{"formula": "AlN", "case": "Hf-Hf pair (Hf_Al–Hf_Al), net charge 0, S = 1 spin state, roughly Cs-symmetric", "xc": "DD-PBE0 on HSE06 geometries", "remark": "the ground state is unsure", "sum of Al atomic spin populations [electrons]": 0.35, "sum of Hf atomic spin populations [electrons]": 1.10, "sum of N atomic spin populations [electrons]": 0.55}
{"formula": "alpha-Al₂O₃", "case": "S-on-O substitution (S_O), defect charge +1, electron spin 1/2, point symmetry ~C2", "xc": "DD-PBE0 on HSE06 geometries", "remark": "this charge is never the stable one", "sum of Al atomic spin populations [electrons]": 0.03, "sum of O atomic spin populations [electrons]": 0.31, "sum of S atomic spin populations [electrons]": 0.66}